rev-vdW-DF2 gives the reaction C2H2* → 2 CH* on Mo(110) a stretched C–C distance of the dissociating bond in the transition state of 2.02 angstrom, a ν_imag of the transition state (magnitude, slab frozen) of 446 1/cm, a transition-state net Bader charge of the adsorbate of -1.48 e and a change in forward activation energy on including zero-point energy of -0.09 eV.
rev-vdW-DF2 gives CH3C* → CH3* + C* on Si-terminated Mo5Si3(110) a stretched C–C distance of the dissociating bond in the transition state of 2.05 angstrom, a ν_imag of the transition state (magnitude, slab frozen) of 473 1/cm, a transition-state net Bader charge of the adsorbate of -1.56 e and a change in forward activation energy on including zero-point energy of -0.10 eV.
rev-vdW-DF2 gives C2H5* dissociation to CH3* + CH2* on Mo3Si(110)-Si a stretched C–C distance of the dissociating bond in the transition state of 2.10 angstrom, a ν_imag of the transition state (magnitude, slab frozen) of 496 1/cm, a transition-state net Bader charge of the adsorbate of -0.92 e and a change in forward activation energy on including zero-point energy of -0.12 eV.
rev-vdW-DF2 gives dissociation of adsorbed C2H6 into 2 adsorbed CH3 on the Al-terminated Al3Ta(110) surface a stretched C–C distance of the dissociating bond in the transition state of 2.19 angstrom, a ν_imag of the transition state (magnitude, slab frozen) of 582 1/cm, a transition-state net Bader charge of the adsorbate of -0.47 e and a change in forward activation energy on including zero-point energy of -0.13 eV.
rev-vdW-DF2 gives scission of surface-bound CH3C(O)2CHC(CH3)O into surface-bound CH3C(CH)O and CH3C(O)O on Ir(111) a stretched C–C distance of the dissociating bond in the transition state of 1.95 angstrom, a ν_imag of the transition state (magnitude, slab frozen) of 439 1/cm, a transition-state net Bader charge of the adsorbate of -0.96 e and a change in forward activation energy on including zero-point energy of -0.04 eV.
rev-vdW-DF2 predicts that dissociation of adsorbed C2H6 into 2 adsorbed CH3 on the Al-terminated Al3Ti(110) surface has a stretched C–C distance of the dissociating bond in the transition state of 2.22 angstrom, a ν_imag of the transition state (magnitude, slab frozen) of 582 1/cm, a transition-state net Bader charge of the adsorbate of -0.49 e and a change in forward activation energy on including zero-point energy of -0.14 eV.
rev-vdW-DF2 gives the reaction CCHCHCHCHC* → CHCHCHC* + CHC* on Si-terminated C54-TiSi2(111) (remark: the barrier may be far too high, as the path may not begin at the reactant's lowest pose) a stretched C–C distance of the dissociating bond in the transition state of 1.85 angstrom, a ν_imag of the transition state (magnitude, slab frozen) of 297 1/cm, a transition-state net Bader charge of the adsorbate of -4.19 e and a change in forward activation energy on including zero-point energy of -0.11 eV.
rev-vdW-DF2 predicts that scission of surface-bound CH3C(CH)O into surface-bound CH3CO and CH on Ru(0001) has a stretched C–C distance of the dissociating bond in the transition state of 1.78 angstrom, a ν_imag of the transition state (magnitude, slab frozen) of 459 1/cm, a transition-state net Bader charge of the adsorbate of -0.77 e and a change in forward activation energy on including zero-point energy of -0.08 eV.
rev-vdW-DF2 gives CH3C(C)O* → CH3CO* + C* on Co(0001) a stretched C–C distance of the dissociating bond in the transition state of 1.98 angstrom, a ν_imag of the transition state (magnitude, slab frozen) of 298 1/cm, a transition-state net Bader charge of the adsorbate of -0.88 e and a change in forward activation energy on including zero-point energy of -0.05 eV.
rev-vdW-DF2 predicts that CHCHCH* dissociation to C2H2* + CH* on CoSi2(111)-Si has a stretched C–C distance of the dissociating bond in the transition state of 2.37 angstrom, a ν_imag of the transition state (magnitude, slab frozen) of 223 1/cm, a transition-state net Bader charge of the adsorbate of -2.36 e and a change in forward activation energy on including zero-point energy of -0.07 eV.
rev-vdW-DF2 gives CHCC* → CHC* + C* on Si-terminated PtSi(011) (b < a < c setting) (remark: the surface itself rearranges) a stretched C–C distance of the dissociating bond in the transition state of 2.68 angstrom, a ν_imag of the transition state (magnitude, slab frozen) of 166 1/cm, a transition-state net Bader charge of the adsorbate of -2.35 e and a change in forward activation energy on including zero-point energy of -0.06 eV.
rev-vdW-DF2 gives the reaction cyclo[C(CCH)CCHCHCH]* → cyclo[C(C)CCHCHCH]* + CH* on Al/Ni-terminated NiAl(110) a stretched C–C distance of the dissociating bond in the transition state of 2.19 angstrom, a ν_imag of the transition state (magnitude, slab frozen) of 234 1/cm, a transition-state net Bader charge of the adsorbate of -3.11 e and a change in forward activation energy on including zero-point energy of -0.07 eV.
rev-vdW-DF2 predicts that decomposition of adsorbed CH3CCCCH2 to adsorbed CH3CC and adsorbed CH2C on Al/Rh-terminated RhAl(110) has a stretched C–C distance of the dissociating bond in the transition state of 1.91 angstrom, a ν_imag of the transition state (magnitude, slab frozen) of 424 1/cm, a transition-state net Bader charge of the adsorbate of -1.26 e and a change in forward activation energy on including zero-point energy of -0.06 eV.
rev-vdW-DF2 predicts that C2(ads) → 2 C(ads) on Al3Sc(111) (Al/Sc termination) has a stretched C–C distance of the dissociating bond in the transition state of 1.99 angstrom, a ν_imag of the transition state (magnitude, slab frozen) of 258 1/cm, a transition-state net Bader charge of the adsorbate of -4.44 e and a change in forward activation energy on including zero-point energy of -0.06 eV.
rev-vdW-DF2 predicts that CH2C* → CH2* + C* on the Si-terminated (011) surface of MnP-type RhSi (b < a < c) has a stretched C–C distance of the dissociating bond in the transition state of 2.15 angstrom, a ν_imag of the transition state (magnitude, slab frozen) of 374 1/cm, a transition-state net Bader charge of the adsorbate of -1.64 e and a change in forward activation energy on including zero-point energy of -0.08 eV.
rev-vdW-DF2 gives CCCC* -> 2 C2* on Si-terminated tetragonal WSi2(112) (remark: the saddle has no imaginary mode on a rigid slab; the surface itself rearranges) a stretched C–C distance of the dissociating bond in the transition state of 2.82 angstrom, a transition-state net Bader charge of the adsorbate of -4.65 e and a change in forward activation energy on including zero-point energy of -0.11 eV.